When the dipolar dissociation (DD) channel e⁻ + CrCl₂ → Cl⁻ + [CrCl]⁺ + e⁻ (gas phase) is calculated with PBE0-D3(BJ)//ωB97X-D3(BJ) (remark: not checked against measurements), the thermochemical threshold at 0 K is 8.56 eV. When the reaction InF₂(OH)(g) + e⁻ → InF(OH)⁺(g) + F(g) + 2e⁻ is calculated with r2SCAN-D4//ωB97X-D3(BJ) (remark: not checked against measurements), the thermochemical threshold at 0 K is 12.79 eV. We ran CCSD(T)//ωB97X-D3(BJ) on the gas-phase dissociative electron attachment e⁻ + Si(SiH3)F2 → SiF2 + SiH3⁻ (remark: not checked against measurements) and found that its thermochemical threshold at 0 K is -0.23 eV. When the gas-phase dissociative electron attachment e⁻ + ReO2F2 → ReO2F + F⁻ is calculated with r2SCAN-D4//ωB97X-D3(BJ) (remark: not checked against measurements), the thermochemical threshold at 0 K is 1.24 eV. When the Br-loss channel forming TeBr₂⁻ in DEA to gaseous TeBr₃ is calculated with ωB97M-V//ωB97X-D3(BJ) (remark: not checked against measurements), the thermochemical threshold at 0 K is -1.76 eV. We ran ωB97M-V//ωB97X-D3(BJ) on the gas-phase dissociative ionization e⁻ + MgI(NH2) → MgI⁺ + NH2 + 2 e⁻ (remark: not checked against measurements) and found that its thermochemical threshold at 0 K is 10.94 eV. When the gas-phase ion-pair formation e⁻ + Ta(NtBu)H3 → Ta(NtBu)H2⁺ + H⁻ + e⁻ is calculated with B2GP-PLYP-D3(BJ)//ωB97X-D3(BJ) (remark: not checked against measurements), the thermochemical threshold at 0 K is 9.68 eV. We ran r2SCAN-D4//ωB97X-D3(BJ) on the gas-phase dissociative ionization e⁻ + InMe(NMe2)2 → InMe(NMe2)⁺ + NMe2 + 2 e⁻ (remark: not checked against measurements) and found that its thermochemical threshold at 0 K is 8.35 eV. We ran ωB97M-V//ωB97X-D3(BJ) on the gas-phase dissociative electron attachment e⁻ + TiCl4(CO) → TiCl3(CO)⁻ + Cl (remark: not checked against measurements) and found that its thermochemical threshold at 0 K is 0.42 eV. We ran r2SCAN-D4//ωB97X-D3(BJ) on the gas-phase dissociative electron attachment e⁻ + Nb(NtBu)(NEt2)2 → Nb(NEt2)2⁻ + NtBu (remark: not checked against measurements; the double hybrid and the other functionals disagree) and found that its thermochemical threshold at 0 K is 5.08 eV. We ran PBE0-D3(BJ)//ωB97X-D3(BJ) on the gas-phase ion-pair formation e⁻ + ZnMe(OMe) → Zn(OMe)⁻ + CH3⁺ + e⁻ (remark: not checked against measurements) and found that its thermochemical threshold at 0 K is 11.50 eV. When the gas-phase dissociative ionization e⁻ + V(OMe)3 → V(OMe)2 + OCH3⁺ (rearranged) + 2 e⁻ is calculated with B2GP-PLYP-D3(BJ)//ωB97X-D3(BJ) (remark: not checked against measurements), the thermochemical threshold at 0 K is 10.57 eV. We ran r2SCAN-D4//ωB97X-D3(BJ) on the gas-phase dissociative ionization e⁻ + B(OEt) → B⁺ + OEt + 2 e⁻ (remark: not checked against measurements; a structure keeps a stray imaginary mode) and found that its thermochemical threshold at 0 K is 14.79 eV. When the gas-phase ion-pair formation e⁻ + Hdmamp → (CH3)2NCH2C(CH3)2⁺ (rearranged) + OH⁻ + e⁻ (parent molecule: 1-dimethylamino-2-methyl-2-propanol) is calculated with PBE0-D3(BJ)//ωB97X-D3(BJ) (remark: not checked against measurements), the thermochemical threshold at 0 K is 7.76 eV. We ran B2GP-PLYP-D3(BJ)//ωB97X-D3(BJ) on the gas-phase dissociative ionization e⁻ + PCl2(OSiMe3) → PCl2⁺ + OSiMe3 + 2 e⁻ (remark: not checked against measurements) and found that its thermochemical threshold at 0 K is 13.06 eV. We ran ωB97M-V//ωB97X-D3(BJ) on the gas-phase dissociative ionization e⁻ + W(CO)5(CNMe) → W(CO)5⁺ + CNMe + 2 e⁻ (CNMe: methyl isocyanide) (remark: not checked against measurements; far from the other functionals) and found that its thermochemical threshold at 0 K is 10.01 eV.